Computed values

compound; space group; system; method; result
MgTiCrO4; P1; random alloy; r2SCAN+U; "mean absolute spin magnetic moment within Cr atomic spheres 2.42 μB; mean absolute spin magnetic moment within Ti atomic spheres 0.66 μB"
CoGa1−xZrx (x = 0.5); Pm-3m; random solid solution; r²SCAN; "mean absolute spin magnetic moment within Co atomic spheres 1.00 μB; mean absolute spin magnetic moment within Zr atomic spheres 0.20 μB"
Fe1−xPtx (x = 0.746); Fm-3m; random solid solution; r²SCAN; "mean absolute spin magnetic moment within Pt atomic spheres 0.35 μB; mean absolute spin magnetic moment within Fe atomic spheres 3.41 μB"
LaVxY1−xO3 (x = 0.75); Pnma; random solid solution; r2SCAN+U; mean absolute spin magnetic moment within V atomic spheres 1.49 μB
Co0.25Zn0.75TiO3; R-3; random alloy; r2SCAN+U; mean absolute spin magnetic moment within Co atomic spheres 2.59 μB
ScxTi1−xTe (x = 0.25); P6_3/mmc; random solid solution; r2SCAN+rVV10; "mean absolute spin magnetic moment within Sc atomic spheres 0.09 μB; mean absolute spin magnetic moment within Ti atomic spheres 1.24 μB"
Y2.5Zr2.5Ge3; P6_3/mcm; random solid solution; r²SCAN; mean absolute spin magnetic moment within Zr atomic spheres 0.14 μB
W0.5Rh0.5O2; P42/mnm; random alloy; r2SCAN+U; "mean absolute spin magnetic moment within Rh atomic spheres 0.08 μB; mean absolute spin magnetic moment within W atomic spheres 0.51 μB"
FexTi1−xPt3 (x = 0.75); Pm-3m; random solid solution; r²SCAN; "mean absolute spin magnetic moment within Fe atomic spheres 3.62 μB; mean absolute spin magnetic moment within Pt atomic spheres 0.09 μB"
Ca4Ir0.5Pd0.5O6; R-3c; random solid solution; r²SCAN; mean absolute spin magnetic moment within Ir atomic spheres 0.46 μB
Y0.375Ca0.625TiO3; Pnma; random alloy; r2SCAN+U; mean absolute spin magnetic moment within Ti atomic spheres 0.27 μB
Cu3V0.5P1.5O8; P-1; random solid solution; r²SCAN; mean absolute spin magnetic moment within Cu atomic spheres 0.68 μB